DFT results

Crystal  Space group  Case  Method  Result
hexagonal NaTaTe<sub>2</sub>  #194  temperature: 300  r²SCAN+rVV10  phonon thermal conductivity along the c axis at 300 K from r2SCAN Boltzmann transport calculations 2.14 W/(m·K)
NiHg3  P-3m1  (10-10) surface, slab: large  r2SCAN meta-GGA  energy of oxygen adsorption with the regularized-restored SCAN (r²SCAN) functional 1.49 eV